Simulation summary

Compound & Case & Method & Remark & Reacting H-N distance at the transition state [Å] & Reacting Hf-O distance at the transition state [Å] & Reacting O-H distance at the transition state [Å] & Reacting Hf-N distance at the transition state [Å] \\
\hline
amorphous HfO2 surface with an OH density of 6.7 nm⁻² & reaction [C4H9O3P]H* + Hf(NEtMe)4 → [C4H9O3P]Hf(NEtMe)3* + HNEtMe (Hf(NEtMe)4 = tetrakis(ethylmethylamido)hafnium) at a full inhibitor layer of butylphosphonic acid (bound by BuPO3H2 + OH* → PC4H10O3* + H2O; 3.3 per nm²), less one molecule per cell,, cell footprint 1.19 nm² & r2SCAN+rVV10 & an unconfirmed saddle; one patch of a glass that a learned potential made & 1.44 & 4.04 & 1.12 & 2.15 \\